Relaxed structures from a DFT study of P substituting for Ir at the coincidence interface of IrAl(110) with O-terminated α-quartz SiO2(0001)

They can include metastable forms and reference structures, such as a clean host or a free molecule. Learned potentials proposed many of the starting structures, and made any amorphous part.

A periodic cell (Al63Ir62O72PSi30), relaxed in r2SCAN with the first 38 atoms held:
228
Lattice="0 8.4671 0 -14.9678 0 0 -0.5509 -0.9643 24.3807" pbc="T T T"
Al -13.237 5.798 0.03
Ir -11.654 3.869 0.143
Al -4.306 5.952 0.079
Ir -8.662 8.091 0.149
Ir -5.742 3.913 0.219
Ir -14.893 3.962 0.206
Ir -8.649 4.043 0.19
Ir -2.746 4.045 0.237
Ir -14.695 8.234 0.212
Ir -11.917 8.236 0.198
Ir -2.844 8.154 0.217
Ir -5.69 8.269 0.213
Si -12.215 1.579 21.498
Si -9.733 5.807 21.552
Si -14.733 5.739 21.717
Si -7.29 1.727 21.75
Si -2.18 1.705 21.793
Si -4.706 5.992 21.775
O -13.592 0.952 21.983
O -0.994 4.904 22.312
O -10.976 5.304 22.412
O -5.91 1.82 22.624
O -8.476 5.984 22.592
O -3.346 6.146 22.655
O -8.473 1.477 22.832
O -11.264 1.665 22.831
O -3.3 1.253 22.92
O -0.937 1.65 22.893
O -5.817 5.534 22.92
O -13.713 5.913 22.992
Al -14.182 0.908 23.604
Al -2.096 5.154 23.636
Al -4.886 0.878 23.799
Al -7.585 5.045 23.811
Al -10.874 5.057 24.145
Al -10.785 0.637 24.218
Al -1.925 0.715 24.338
Al -7.863 0.76 24.372
Al -13.238 3.768 2.088
Al -10.239 3.795 2.135
Al -10.265 8.017 2.072
Al -1.273 8.022 2.14
Ir -14.771 1.716 2.196
Ir -11.744 1.674 2.184
Ir -8.779 1.667 2.15
Ir -5.784 1.692 2.211
Ir -2.791 1.682 2.184
Al -7.266 3.805 2.174
Al -4.273 3.784 2.194
Al -1.304 3.818 2.223
Ir -14.747 5.909 2.183
Ir -11.764 5.905 2.156
Ir -8.781 5.92 2.181
Ir -5.787 5.916 2.195
Ir -2.774 5.94 2.233
Al -13.277 8.044 2.209
Al -7.263 8.012 2.166
Al -4.284 8.045 2.219
Al -13.257 1.699 4.241
Al -10.281 1.688 4.232
Al -7.279 1.686 4.25
Al -1.298 1.696 4.241
Al -13.271 5.918 4.235
Al -10.258 5.92 4.234
Al -4.284 1.692 4.268
Ir -14.755 3.802 4.301
Ir -11.767 3.81 4.274
Ir -8.775 3.786 4.281
Ir -5.786 3.805 4.306
Ir -2.793 3.809 4.308
Al -7.295 5.924 4.254
Al -4.287 5.928 4.26
Al -1.28 5.931 4.268
Ir -14.767 8.048 4.293
Ir -11.765 8.021 4.278
Ir -8.784 8.044 4.275
Ir -5.787 8.031 4.301
Ir -2.78 8.04 4.308
Ir -14.77 1.678 6.372
Ir -11.77 1.692 6.36
Ir -8.786 1.688 6.36
Ir -5.783 1.673 6.369
Ir -2.786 1.69 6.364
Al -13.281 3.81 6.399
Al -10.274 3.807 6.407
Al -7.267 3.805 6.421
Al -4.295 3.806 6.423
Al -1.288 3.806 6.418
Ir -14.769 5.937 6.377
Ir -11.772 5.917 6.364
Ir -8.779 5.914 6.358
Ir -5.784 5.926 6.371
Ir -2.784 5.919 6.373
Al -13.264 8.041 6.402
Al -10.278 8.039 6.379
Al -7.286 8.035 6.411
Al -4.27 8.038 6.425
Al -1.315 8.045 6.43
Ir -8.805 8.042 8.426
Al -13.272 1.749 8.458
Al -10.307 1.683 8.517
Al -7.285 1.711 8.48
Al -4.259 1.685 8.511
Al -1.316 1.689 8.541
Ir -14.782 3.818 8.479
Ir -11.785 3.83 8.47
Ir -8.791 3.818 8.457
Ir -5.757 3.807 8.468
Ir -2.788 3.82 8.452
Al -13.31 5.887 8.492
Al -10.266 5.946 8.5
Al -7.262 5.908 8.523
Al -4.273 5.943 8.507
Ir -11.804 8.045 8.469
Ir -5.8 8.036 8.462
Ir -14.721 8.053 8.483
Ir -2.784 8.055 8.472
Al -1.296 5.947 8.558
P -13.319 -0.377 10.514
Ir -14.745 1.613 10.503
Ir -11.819 1.668 10.547
Ir -8.831 1.683 10.502
Ir -5.753 1.672 10.484
Ir -8.728 5.925 10.544
Ir -11.817 6.054 10.522
Al -7.303 -0.372 10.604
Ir -2.821 1.548 10.629
Al -10.325 3.874 10.601
Ir -5.765 5.882 10.556
Ir -14.771 6.087 10.574
Ir -2.793 6.113 10.58
Ir -1.362 3.822 10.906
Ir -4.103 3.841 10.954
Al -13.447 3.754 11.116
Al -7.228 3.62 11.162
Al -10.146 7.919 11.182
Al -4.49 7.931 11.313
Al -1.331 -0.373 11.387
Al -7.241 5.884 12.548
Al -10.062 1.724 12.573
Al -4.562 1.821 12.612
Al -2.133 5.159 12.829
Al -12.244 5.63 12.77
Al -1.102 2.231 12.866
O -10.382 -0.006 13.024
O -13.047 4.083 13.043
O -7.51 4.148 13.02
O -4.82 0.007 13.101
O -1.114 0.271 13.122
O -2.243 3.65 13.83
O -9.544 2.637 13.927
O -6.824 6.852 13.874
O -14.799 2.411 14.049
O -2.05 6.468 13.98
O -11.931 6.587 14.124
O -4.517 2.44 14.208
Si -8.422 3.702 14.338
Si -5.792 -0.5 14.357
Si -11.037 7.878 14.434
Si -13.771 3.541 14.453
Si -1.359 7.821 14.492
O -6.652 0.746 14.914
Si -3.496 3.454 14.88
O -9.148 5.046 14.877
O -11.923 0.598 15.053
O -14.475 4.856 15.068
O -4.239 4.851 15.191
O -2.224 0.388 15.398
O -15.033 7.391 15.397
O -12.617 3.058 15.485
O -7.406 3.183 15.48
O -9.844 7.493 15.453
O -4.872 7.391 15.552
Si -6.898 1.787 16.119
Si -9.409 6.074 16.104
Si -12.055 1.722 16.209
O -2.796 2.881 16.212
Si -14.552 6.037 16.167
Si -4.455 6.022 16.285
Si -2.196 1.44 16.623
O -13.112 6.282 16.845
O -10.607 1.984 16.867
O -8.058 6.291 16.947
O -5.539 2.014 16.967
O -8.053 1.237 17.104
O -0.7 1.669 17.145
O -10.587 5.515 17.06
O -3.08 6.293 17.063
O -0.607 5.57 17.341
O -13.082 1.219 17.352
O -5.566 5.579 17.37
O -3.192 0.922 17.781
Si -9.458 1.431 17.867
Si -11.974 5.747 17.862
Si -7.023 5.718 18.039
Si -1.997 5.782 18.13
Si -14.453 1.434 18.173
Si -4.649 1.482 18.206
O -9.857 -0.005 18.484
O -12.402 4.342 18.535
O -7.487 4.267 18.564
O -5.397 0.233 18.87
O -2.506 4.433 18.869
O -14.785 0.117 19.044
O -11.805 6.838 19.035
O -9.305 2.479 19.087
O -14.343 2.71 19.155
O -4.47 2.685 19.269
O -6.994 6.701 19.328
O -1.848 6.912 19.262
Si -10.803 -0.544 19.682
Si -8.43 3.661 19.729
Si -13.288 3.779 19.766
Si -3.509 3.78 19.949
Si -6.216 -0.535 20.006
Si -0.916 -0.506 20.043
O -11.601 0.697 20.299
O -9.389 4.787 20.34
O -14.095 5 20.438
O -4.477 4.883 20.633
O -7.235 0.475 20.727
O -1.906 0.626 20.651
O -12.376 3.07 20.883
O -7.491 3.093 20.923
O -9.949 7.253 20.864
O -2.622 3.074 21.11
O -5.162 7.383 21.117
O -15.163 7.221 21.266

A periodic cell (Al63Ir62O72PSi30), relaxed in r2SCAN with the first 38 atoms held:
228
Lattice="0 8.4671 0 -14.9678 0 0 -0.5509 -0.9643 24.3807" pbc="T T T"
Al -13.237 5.798 0.03
Ir -11.654 3.869 0.143
Al -4.306 5.952 0.079
Ir -8.662 8.091 0.149
Ir -5.742 3.913 0.219
Ir -14.893 3.962 0.206
Ir -8.649 4.043 0.19
Ir -2.746 4.045 0.237
Ir -14.695 8.234 0.212
Ir -11.917 8.236 0.198
Ir -2.844 8.154 0.217
Ir -5.69 8.269 0.213
Si -12.215 1.579 21.498
Si -9.733 5.807 21.552
Si -14.733 5.739 21.717
Si -7.29 1.727 21.75
Si -2.18 1.705 21.793
Si -4.706 5.992 21.775
O -13.592 0.952 21.983
O -0.994 4.904 22.312
O -10.976 5.304 22.412
O -5.91 1.82 22.624
O -8.476 5.984 22.592
O -3.346 6.146 22.655
O -8.473 1.477 22.832
O -11.264 1.665 22.831
O -3.3 1.253 22.92
O -0.937 1.65 22.893
O -5.817 5.534 22.92
O -13.713 5.913 22.992
Al -14.182 0.908 23.604
Al -2.096 5.154 23.636
Al -4.886 0.878 23.799
Al -7.585 5.045 23.811
Al -10.874 5.057 24.145
Al -10.785 0.637 24.218
Al -1.925 0.715 24.338
Al -7.863 0.76 24.372
Ir -8.776 1.66 2.146
Al -13.243 3.761 2.087
Al -10.241 3.788 2.13
Al -10.269 8.012 2.071
Al -1.271 8.018 2.148
Ir -14.776 1.711 2.204
Ir -11.749 1.669 2.177
Ir -5.774 1.684 2.214
Ir -2.784 1.675 2.201
Al -7.259 3.797 2.172
Al -4.266 3.776 2.198
Al -1.304 3.811 2.231
Ir -14.752 5.904 2.188
Ir -11.767 5.9 2.151
Ir -8.779 5.913 2.175
Ir -5.777 5.909 2.199
Ir -2.771 5.934 2.25
Al -13.284 8.04 2.214
Al -7.257 8.004 2.165
Al -4.275 8.039 2.226
Al -13.262 1.686 4.246
Al -10.287 1.674 4.218
Al -7.275 1.672 4.242
Al -13.276 5.915 4.234
Al -10.263 5.913 4.223
Al -7.285 5.913 4.242
Al -4.27 1.679 4.284
Al -1.295 1.686 4.271
Ir -14.754 3.793 4.308
Ir -11.769 3.8 4.262
Ir -8.772 3.775 4.266
Ir -5.774 3.79 4.306
Ir -2.79 3.798 4.337
Al -4.278 5.917 4.276
Al -1.274 5.925 4.29
Ir -14.772 8.042 4.31
Ir -11.767 8.012 4.27
Ir -8.782 8.031 4.264
Ir -5.777 8.019 4.303
Ir -2.772 8.031 4.341
Ir -11.765 1.67 6.34
Ir -8.79 1.671 6.337
Ir -11.772 5.908 6.342
Ir -8.77 5.894 6.331
Ir -14.765 1.669 6.397
Ir -5.779 1.654 6.362
Ir -2.783 1.689 6.426
Al -13.266 3.797 6.398
Al -10.278 3.788 6.381
Al -7.263 3.784 6.397
Al -1.264 3.797 6.433
Ir -14.759 5.929 6.386
Ir -5.782 5.904 6.366
Ir -2.777 5.902 6.422
Al -13.268 8.03 6.431
Al -10.284 8.022 6.375
Al -7.289 8.016 6.396
Al -4.259 8.024 6.44
Al -4.298 3.791 6.461
Al -1.297 8.04 6.494
Al -7.313 1.676 8.437
Ir -11.751 3.795 8.421
Ir -8.779 3.789 8.424
Al -10.251 5.915 8.426
Ir -8.791 8.022 8.416
Ir -5.796 8.001 8.441
Al -13.226 1.703 8.474
Al -10.301 1.669 8.509
Ir -14.753 3.819 8.458
Ir -5.822 3.782 8.458
Ir -2.818 3.801 8.55
Al -13.277 5.904 8.518
Al -7.297 5.89 8.516
Al -4.299 5.922 8.529
Ir -14.731 8.041 8.541
Ir -11.76 8.026 8.463
Al -4.344 1.666 8.551
Al -1.3 1.678 8.608
Al -1.268 5.949 8.557
Ir -2.814 8.055 8.55
Ir -11.714 5.827 10.447
Ir -8.818 1.642 10.499
Ir -5.922 1.594 10.511
Ir -14.633 1.713 10.503
Ir -5.844 5.836 10.535
Ir -8.799 5.919 10.527
Ir -11.74 1.743 10.589
Al -10.235 3.812 10.616
Ir -14.728 5.954 10.611
Ir -2.748 6.077 10.604
Al -7.331 8.011 10.597
Ir -2.993 1.653 10.667
P -3.459 3.918 10.848
Ir -13.203 -0.406 10.852
Ir -1.113 3.798 10.945
Al -7.332 3.6 11.174
Al -13.177 3.764 11.221
Al -10.409 7.895 11.173
Al -1.119 -0.299 11.287
Al -4.452 7.884 11.253
Al -7.308 5.877 12.546
Al -10.073 1.683 12.586
Al -4.682 1.673 12.601
Al -12.83 6.1 12.591
Al -1.029 2.284 12.915
Al -1.782 5.236 12.852
O -10.354 -0.045 13.032
O -7.563 4.151 13.026
O -13.07 4.306 13.031
O -4.853 -0.076 13.107
O -1.072 0.368 13.092
O -2.216 3.734 13.788
O -9.547 2.6 13.929
O -6.898 6.835 13.89
O -4.534 2.568 14.04
O -1.92 6.537 13.983
O -12.155 6.739 14.034
O -14.715 2.511 14.066
Si -8.464 3.697 14.348
Si -11.136 -0.561 14.405
Si -5.851 -0.529 14.361
Si -13.71 3.685 14.437
Si -1.293 -0.544 14.476
Si -3.51 3.53 14.786
O -6.661 0.773 14.872
O -9.203 5.027 14.887
O -11.909 0.724 14.996
O -4.254 4.916 15.132
O -14.497 4.964 15.053
O -2.219 0.456 15.353
O -14.988 7.515 15.427
O -12.568 3.191 15.477
O -7.433 3.193 15.484
O -10 7.443 15.462
O -4.937 7.41 15.58
Si -6.934 1.787 16.102
O -2.868 2.913 16.129
Si -9.474 6.058 16.106
Si -12.065 1.813 16.178
Si -14.547 6.13 16.175
Si -4.492 6.031 16.277
Si -2.232 1.502 16.586
O -10.634 2.023 16.894
O -13.106 6.317 16.863
O -8.105 6.306 16.924
O -5.579 2.012 16.954
O -8.094 1.215 17.068
O -0.753 1.762 17.14
O -10.601 5.474 17.105
O -3.123 6.297 17.066
O -13.136 1.294 17.28
O -5.611 5.554 17.337
O -0.626 5.651 17.324
O -3.22 0.954 17.733
Si -9.483 1.428 17.862
Si -11.991 5.738 17.883
Si -7.064 5.727 18.011
Si -14.491 1.466 18.137
Si -2.02 5.808 18.122
Si -4.672 1.499 18.188
O -9.89 -0.011 18.468
O -12.446 4.331 18.526
O -7.522 4.279 18.552
O -5.396 0.25 18.875
O -2.498 4.442 18.857
O -14.823 0.122 18.976
O -9.291 2.454 19.095
O -11.817 6.816 19.069
O -14.366 2.693 19.177
O -4.475 2.708 19.241
O -7.004 6.718 19.295
O -1.885 6.929 19.265
Si -10.81 -0.552 19.685
Si -8.437 3.655 19.728
Si -13.306 3.765 19.771
Si -3.505 3.786 19.936
Si -6.222 -0.533 19.996
Si -0.918 -0.501 20.02
O -11.603 0.691 20.304
O -9.399 4.773 20.349
O -14.103 4.986 20.446
O -4.469 4.886 20.632
O -7.238 0.473 20.729
O -1.894 0.63 20.651
O -12.374 3.067 20.879
O -7.485 3.093 20.917
O -9.937 7.252 20.858
O -2.627 3.068 21.098
O -5.172 7.374 21.107
O -15.146 7.217 21.228

A periodic cell (Al63Ir62O72PSi30), relaxed in r2SCAN with the first 38 atoms held:
228
Lattice="0 8.4671 0 -14.9678 0 0 -0.5509 -0.9643 24.3807" pbc="T T T"
Al -13.237 5.798 0.03
Ir -11.654 3.869 0.143
Al -4.306 5.952 0.079
Ir -8.662 8.091 0.149
Ir -5.742 3.913 0.219
Ir -14.893 3.962 0.206
Ir -8.649 4.043 0.19
Ir -2.746 4.045 0.237
Ir -14.695 8.234 0.212
Ir -11.917 8.236 0.198
Ir -2.844 8.154 0.217
Ir -5.69 8.269 0.213
Si -12.215 1.579 21.498
Si -9.733 5.807 21.552
Si -14.733 5.739 21.717
Si -7.29 1.727 21.75
Si -2.18 1.705 21.793
Si -4.706 5.992 21.775
O -13.592 0.952 21.983
O -0.994 4.904 22.312
O -10.976 5.304 22.412
O -5.91 1.82 22.624
O -8.476 5.984 22.592
O -3.346 6.146 22.655
O -8.473 1.477 22.832
O -11.264 1.665 22.831
O -3.3 1.253 22.92
O -0.937 1.65 22.893
O -5.817 5.534 22.92
O -13.713 5.913 22.992
Al -14.182 0.908 23.604
Al -2.096 5.154 23.636
Al -4.886 0.878 23.799
Al -7.585 5.045 23.811
Al -10.874 5.057 24.145
Al -10.785 0.637 24.218
Al -1.925 0.715 24.338
Al -7.863 0.76 24.372
Al -13.251 3.761 2.088
Al -10.254 3.787 2.135
Al -10.279 8.012 2.074
Al -1.283 8.017 2.146
Ir -14.787 1.712 2.199
Ir -11.762 1.669 2.183
Ir -8.797 1.659 2.151
Ir -5.799 1.681 2.212
Ir -2.8 1.675 2.187
Al -7.279 3.796 2.171
Al -4.282 3.773 2.193
Al -1.313 3.81 2.225
Ir -14.762 5.905 2.185
Ir -11.78 5.9 2.157
Ir -8.8 5.912 2.181
Ir -5.8 5.908 2.195
Ir -2.787 5.933 2.241
Al -13.292 8.04 2.212
Al -7.276 8.002 2.168
Al -4.292 8.036 2.222
Al -13.28 1.688 4.247
Al -10.318 1.676 4.24
Al -7.308 1.668 4.244
Al -13.295 5.915 4.238
Al -10.29 5.911 4.237
Al -7.32 5.912 4.249
Al -4.304 1.674 4.265
Al -1.315 1.682 4.255
Ir -14.775 3.792 4.305
Ir -11.795 3.802 4.273
Ir -8.804 3.772 4.277
Ir -5.813 3.788 4.295
Ir -2.813 3.788 4.311
Al -4.307 5.912 4.265
Al -1.3 5.923 4.278
Ir -14.79 8.042 4.301
Ir -11.792 8.013 4.28
Ir -8.815 8.03 4.276
Ir -5.809 8.013 4.304
Ir -2.802 8.028 4.322
Ir -5.82 1.645 6.362
Ir -14.796 1.673 6.386
Ir -11.821 1.681 6.371
Ir -8.826 1.668 6.355
Ir -2.825 1.671 6.389
Al -13.299 3.802 6.411
Al -10.32 3.788 6.408
Al -7.307 3.78 6.402
Al -4.353 3.781 6.394
Al -1.304 3.798 6.411
Ir -14.793 5.934 6.371
Ir -11.812 5.91 6.366
Ir -8.817 5.896 6.35
Ir -5.825 5.893 6.369
Ir -2.819 5.882 6.383
Al -13.299 8.037 6.432
Al -10.336 8.029 6.397
Al -7.328 8.01 6.406
Al -4.304 8.003 6.433
Al -1.33 8.023 6.449
Ir -14.795 3.845 8.43
Ir -8.813 3.79 8.443
Ir -8.85 8.023 8.426
Al -4.342 1.624 8.496
Al -1.343 1.634 8.503
Al -10.36 1.675 8.51
Al -7.337 1.671 8.453
Ir -11.808 3.796 8.469
Ir -5.798 3.774 8.467
Ir -2.797 3.79 8.469
Al -13.347 5.912 8.548
Al -10.317 5.921 8.473
Al -7.337 5.886 8.503
Al -4.321 5.917 8.51
Ir -11.837 8.048 8.492
Ir -5.858 7.98 8.464
Ir -2.823 7.974 8.492
Ir -14.778 8.058 8.521
Al -13.345 1.725 8.616
Al -1.264 5.954 8.569
Ir -5.875 1.54 10.466
Ir -8.867 1.664 10.492
Ir -5.861 5.822 10.525
Ir -11.839 5.879 10.485
Ir -8.813 5.917 10.534
Ir -2.965 1.351 10.573
Ir -11.8 1.697 10.618
Ir -15.048 2.147 10.649
P -2.075 3.535 10.637
Al -10.289 3.849 10.632
Ir -2.745 5.873 10.565
Al -7.412 8.03 10.624
Ir -14.799 5.874 10.809
Ir -13.313 -0.348 10.866
Ir -4.404 3.692 10.906
Al -7.288 3.566 11.178
Al -10.395 7.86 11.183
Al -0.94 -0.259 11.325
Al -13.124 3.741 11.326
Al -4.481 7.765 11.28
Al -7.318 5.855 12.54
Al -10.056 1.657 12.596
Al -4.526 1.682 12.561
Al -1.59 5.392 12.721
Al -12.967 6.061 12.651
O -10.382 -0.066 13.029
Al -0.707 2.125 13.009
O -7.544 4.116 13.021
O -4.84 -0.079 13.051
O -12.983 4.244 13.135
O -0.988 0.302 13.186
O -1.906 3.732 13.526
O -9.51 2.545 13.949
O -6.885 6.843 13.859
O -1.895 6.494 14.025
O -12.22 6.767 14.029
O -4.143 2.413 14.052
Si -5.796 -0.558 14.326
O -14.537 2.414 14.256
Si -8.432 3.651 14.349
Si -11.152 7.884 14.41
Si -3.165 3.523 14.635
Si -13.58 3.647 14.562
Si -1.251 7.856 14.553
O -6.551 0.753 14.89
O -9.174 4.978 14.888
O -11.868 0.717 15.038
O -4.024 4.837 15.026
O -14.413 4.906 15.145
O -2.161 0.384 15.439
O -10.003 7.383 15.437
O -7.383 3.153 15.474
O -4.838 7.309 15.472
O -14.931 7.456 15.475
O -12.425 3.203 15.605
O -2.445 2.984 15.974
Si -6.838 1.772 16.11
Si -9.43 6.024 16.097
Si -11.941 1.789 16.244
Si -4.381 5.933 16.171
Si -14.472 6.093 16.238
Si -2.054 1.536 16.567
O -10.475 1.981 16.879
O -5.471 2.039 16.926
O -13.024 6.311 16.896
O -8.041 6.289 16.875
O -3.064 6.239 17.035
O -7.953 1.183 17.122
O -0.563 1.668 17.116
O -10.522 5.451 17.14
O -5.554 5.459 17.187
O -12.959 1.266 17.394
O -0.548 5.632 17.392
O -3.087 1.156 17.739
Si -9.356 1.413 17.891
Si -11.911 5.731 17.915
Si -6.964 5.723 17.938
Si -1.971 5.81 18.129
Si -14.358 1.432 18.183
Si -4.578 1.568 18.183
O -9.793 -0.006 18.519
O -12.379 4.335 18.57
O -7.44 4.317 18.576
O -5.235 0.293 18.891
O -2.443 4.462 18.896
O -14.729 0.111 19.041
O -9.204 2.477 19.093
O -11.744 6.827 19.081
O -14.312 2.695 19.185
O -4.474 2.777 19.241
O -6.857 6.773 19.172
O -1.867 6.984 19.222
Si -10.761 -0.529 19.707
Si -8.379 3.694 19.734
Si -13.275 3.779 19.791
Si -6.139 -0.49 19.957
Si -0.894 -0.485 20.024
Si -3.479 3.815 19.951
O -11.583 0.712 20.297
O -9.372 4.804 20.329
O -14.092 5.001 20.442
O -1.874 0.654 20.635
O -4.457 4.913 20.62
O -7.186 0.51 20.674
O -12.366 3.081 20.916
O -9.923 7.276 20.904
O -7.474 3.122 20.954
O -2.632 3.076 21.118
O -5.166 7.384 21.119
O -15.174 7.213 21.248

A periodic cell (Al63Ir62O72PSi30), relaxed in r2SCAN with the first 38 atoms held:
228
Lattice="0 8.4671 0 -14.9678 0 0 -0.5509 -0.9643 24.3807" pbc="T T T"
Al -13.237 5.798 0.03
Ir -11.654 3.869 0.143
Al -4.306 5.952 0.079
Ir -8.662 8.091 0.149
Ir -5.742 3.913 0.219
Ir -14.893 3.962 0.206
Ir -8.649 4.043 0.19
Ir -2.746 4.045 0.237
Ir -14.695 8.234 0.212
Ir -11.917 8.236 0.198
Ir -2.844 8.154 0.217
Ir -5.69 8.269 0.213
Si -12.215 1.579 21.498
Si -9.733 5.807 21.552
Si -14.733 5.739 21.717
Si -7.29 1.727 21.75
Si -2.18 1.705 21.793
Si -4.706 5.992 21.775
O -13.592 0.952 21.983
O -0.994 4.904 22.312
O -10.976 5.304 22.412
O -5.91 1.82 22.624
O -8.476 5.984 22.592
O -3.346 6.146 22.655
O -8.473 1.477 22.832
O -11.264 1.665 22.831
O -3.3 1.253 22.92
O -0.937 1.65 22.893
O -5.817 5.534 22.92
O -13.713 5.913 22.992
Al -14.182 0.908 23.604
Al -2.096 5.154 23.636
Al -4.886 0.878 23.799
Al -7.585 5.045 23.811
Al -10.874 5.057 24.145
Al -10.785 0.637 24.218
Al -1.925 0.715 24.338
Al -7.863 0.76 24.372
Al -13.237 3.76 2.092
Al -10.244 3.786 2.138
Al -10.271 8.012 2.075
Al -1.267 8.016 2.146
Ir -14.765 1.709 2.205
Ir -11.746 1.671 2.185
Ir -8.782 1.66 2.152
Ir -5.784 1.685 2.209
Ir -2.781 1.675 2.187
Al -7.268 3.797 2.173
Al -4.269 3.776 2.191
Al -1.295 3.81 2.227
Ir -14.743 5.902 2.19
Ir -11.765 5.897 2.159
Ir -8.785 5.911 2.18
Ir -5.785 5.91 2.193
Ir -2.767 5.934 2.234
Al -13.276 8.037 2.214
Al -7.264 8.004 2.165
Al -4.278 8.038 2.221
Al -10.291 1.672 4.243
Al -7.286 1.672 4.249
Al -13.268 5.908 4.245
Al -10.264 5.908 4.237
Al -7.294 5.912 4.245
Al -13.249 1.682 4.263
Al -4.281 1.679 4.255
Al -1.279 1.684 4.255
Ir -14.745 3.79 4.314
Ir -11.77 3.793 4.285
Ir -8.779 3.771 4.281
Ir -5.784 3.793 4.296
Ir -2.786 3.798 4.304
Al -4.281 5.919 4.255
Al -1.27 5.921 4.278
Ir -14.76 8.034 4.311
Ir -11.764 8.012 4.276
Ir -8.786 8.028 4.272
Ir -5.786 8.02 4.296
Ir -2.769 8.029 4.311
Ir -2.786 1.675 6.348
Ir -8.772 5.893 6.349
Ir -14.751 1.67 6.402
Ir -11.766 1.655 6.381
Ir -8.789 1.663 6.36
Ir -5.777 1.656 6.354
Al -13.264 3.783 6.442
Al -10.288 3.774 6.413
Al -7.261 3.784 6.402
Al -4.299 3.795 6.405
Al -1.277 3.792 6.419
Ir -14.757 5.912 6.399
Ir -11.772 5.912 6.36
Ir -5.786 5.911 6.361
Ir -2.781 5.907 6.368
Al -13.267 8.027 6.434
Al -10.281 8.022 6.388
Al -7.291 8.018 6.405
Al -4.267 8.019 6.414
Al -1.287 8.031 6.459
Al -7.262 1.683 8.447
Ir -8.763 3.767 8.431
Ir -2.805 3.805 8.425
Al -10.241 5.882 8.437
Ir -8.8 8.028 8.44
Al -4.26 1.671 8.48
Al -1.353 1.67 8.49
Ir -11.76 3.722 8.478
Ir -14.797 3.789 8.507
Ir -5.757 3.794 8.458
Al -7.272 5.883 8.515
Al -4.284 5.921 8.495
Al -1.309 5.931 8.54
Ir -11.771 7.99 8.495
Ir -5.8 8.015 8.453
Ir -2.802 8.037 8.476
Ir -14.735 8.057 8.53
Al -10.346 1.637 8.646
Al -13.207 1.677 8.618
Al -13.323 5.865 8.551
Ir -11.718 5.724 10.449
Ir -5.724 1.644 10.451
Ir -8.718 1.677 10.512
Ir -8.758 5.913 10.522
Ir -5.783 5.88 10.546
Al -7.302 -0.414 10.594
Ir -2.851 1.524 10.61
Ir -14.813 1.744 10.556
Al -10.167 3.739 10.616
Ir -14.887 6.007 10.636
Ir -2.839 6.13 10.578
Ir -13.081 7.984 10.808
Ir -4.143 3.827 10.934
Ir -1.485 3.825 10.901
Al -10.318 7.902 11.041
Al -13.566 3.921 11.09
Al -7.154 3.626 11.17
Al -4.509 7.927 11.321
Al -1.223 -0.349 11.371
P -13.026 1.361 11.859
Al -7.265 5.905 12.529
Al -4.549 1.827 12.597
Al -12.858 6.065 12.575
Al -9.413 1.457 12.715
Al -2.135 5.214 12.827
Al -1.147 2.282 12.896
O -10.329 -0.048 12.975
O -7.458 4.177 13.043
O -13.211 4.292 12.957
O -4.849 0.025 13.098
O -1.15 0.328 13.132
O -2.248 3.699 13.842
O -6.897 6.925 13.84
O -14.799 2.488 14.031
O -2.081 6.514 13.986
O -12.106 6.685 13.988
O -9.259 2.471 14.066
O -4.506 2.456 14.19
Si -5.834 -0.465 14.348
Si -13.773 3.646 14.396
Si -8.296 3.708 14.398
Si -11.108 7.87 14.353
Si -1.393 7.868 14.496
O -6.67 0.801 14.904
Si -3.511 3.485 14.879
O -9.149 4.981 14.899
O -11.902 0.647 14.992
O -14.503 4.907 15.089
O -4.267 4.876 15.181
O -2.263 0.426 15.404
O -12.586 3.119 15.374
O -15.062 7.44 15.399
O -9.941 7.419 15.38
O -7.24 3.288 15.546
O -4.927 7.404 15.54
Si -12.061 1.779 16.134
Si -6.87 1.828 16.139
Si -9.46 6.045 16.083
O -2.83 2.911 16.22
Si -14.58 6.09 16.179
Si -4.498 6.04 16.279
Si -2.211 1.477 16.63
O -10.631 2.023 16.847
O -13.14 6.328 16.86
O -8.12 6.309 16.94
O -5.51 1.975 16.99
O -10.63 5.491 17.047
O -8.075 1.3 17.075
O -0.711 1.718 17.124
O -3.131 6.312 17.074
O -13.108 1.282 17.269
O -0.645 5.616 17.34
O -5.618 5.596 17.35
O -3.164 0.939 17.814
Si -9.485 1.461 17.843
Si -12.002 5.757 17.86
Si -7.073 5.733 18.023
Si -14.457 1.451 18.135
Si -2.035 5.805 18.132
Si -4.631 1.465 18.238
O -9.874 0.017 18.457
O -12.438 4.35 18.522
O -7.517 4.278 18.554
O -5.376 0.209 18.886
O -2.526 4.444 18.865
O -14.799 0.117 18.989
O -11.801 6.839 19.034
O -9.328 2.486 19.081
O -14.343 2.692 19.159
O -4.476 2.675 19.296
O -7.024 6.714 19.315
O -1.877 6.929 19.269
Si -10.796 -0.539 19.671
Si -8.443 3.659 19.725
Si -13.296 3.771 19.764
Si -6.229 -0.543 20.008
Si -0.91 -0.499 20.022
Si -3.511 3.78 19.956
O -11.597 0.692 20.303
O -9.398 4.779 20.347
O -14.102 4.985 20.445
O -1.887 0.636 20.648
O -4.482 4.882 20.636
O -7.238 0.477 20.724
O -9.935 7.25 20.846
O -12.371 3.068 20.875
O -7.495 3.087 20.911
O -2.617 3.078 21.112
O -5.179 7.375 21.121
O -15.146 7.219 21.234
